The (012) facet of triclinic C26H26O2N10S14 (P-1, triclinic) was studied in r2SCAN+rVV10, where its surface energy γ equals 0.16 J/m2.
Within r2SCAN+U, beta-V2O5 (P21/m) is found to have a bulk modulus B_0 of 48 GPa. When V2O5 (Pmmn) is measured, the bulk modulus is 50 GPa.
trigonal C1 Co1 (P-3m1, trigonal) was studied in r2SCAN+rVV10 (remark: the magnetic order is undecided), where its site magnetic moment (max.) equals 1.96 μ_B, its magnetization equals 1.11 T, its magnitude of the spin polarisation P at the Fermi energy equals 58 % and its energy by which FM order is favored over the best competing order equals 0.0 meV per magnetic atom.
hexagonal Fe3 Ge1 Nb1 Sc1 (P6_3mc, hexagonal) was studied in r²SCAN, where its bulk modulus B_0 equals 142 GPa.
MgMn2Rh2P4 (Cmcm) was studied in r2SCAN+rVV10, where its formation energy equals -0.62 eV/atom.
V2MoS6 (P63/mmc) was studied in r2SCAN+rVV10, where its formation energy equals -1.03 eV/atom.
Within r²SCAN, trigonal Ni5 P4 (P3m1, trigonal) is found to have a formation energy of -0.34 eV/atom.
tetragonal Be3 Ni1 O1 (P-4m2, tetragonal) was studied in r²SCAN, where its D_calc equals 4.12 g/cm3, its E_coh per atom equals 4.88 eV/atom and its DOS at E_F equals 0.246 per eV per atom.
BaNi2Al (Pmmn) was studied in r²SCAN, where its magnetization M equals 0.00 μB per atom.
The (112) facet of orthorhombic B2 Ni2 Tc1 (Pmmm, orthorhombic) (non-spin-polarized) was studied in r²SCAN, where its E_vac − E_F equals 5.08 eV.
Within r²SCAN, BiOF (P213) is found to have a bulk modulus B_0 of 41 GPa.
MgAlSb (R-3) was studied in r2SCAN+rVV10, where its cell volume per atom equals 26.9 A^3/atom.
The (01-12) surface of Cs7Sn7SbSe12 (R3) was studied in r2SCAN+rVV10, where its surface energy γ equals 0.19 J/m2.
Within r²SCAN, orthorhombic Ga1 Si2 Zr1 (Cmcm, orthorhombic) is found to have a cell volume per atom of 17.1 A^3/atom.
Within r2SCAN+U+rVV10, Pb2MnO3 (Pmmn) is found to have a site magnetic moment (max.) of 4.01 μ_B, a magnetization of 0.00 T and an energy by which FM order is favored over the best competing order of -72 meV per magnetic atom.
Within r²SCAN, monoclinic Ir1 La1 O5 Y1 (P2_1, monoclinic) is found to have a formation energy of -2.67 eV/atom.